| compound | space group | case | theory | remark | workfunction [eV] |
|---|---|---|---|---|---|
| BaGa5 | P6/mmm | (11-20) surface, 9.1 Å film | DFT-PBEsol | - | 3.31 |
| hafnium titanium tantalum nitride Hf3Ti2TaN6 | C2/m, monoclinic | (010) slab, thickness t = 4.7 Å | DFT-PBEsol | - | 3.47 |
| copper antimonide Cu8Sb | I4/mmm, tetragonal | (100) slab, thickness t = 7.8 Å | DFT-r2SCAN | doubtful | 4.30 |
| Zr-Al compound Zr2Al3 | - | (110) surface slab, film thickness ~9 Å, {210}-oriented with respect to the parent cubic axes | v2-sregTM | - | 3.73 |
| ordered Sr0.375Ca0.625 | R-3m, rhombohedral | (11-20) slab, thickness t = 4.0 Å | DFT-HSE06 | - | 2.66 |
| Nb5Se4 | I4/m | (110) surface, 13.9 Å film | DFT-HSE06 | - | 3.75 |
| Mo-Al compound MoAl | P4/nmm, tetragonal | (100) slab, thickness t = 9.6 Å | DFT-r2SCAN | - | 4.04 |
| Fe-Ni compound FeNi5 | P4/mmm, tetragonal | (110) slab, thickness t = 6.9 Å | DFT-PBEsol | - | 4.89 |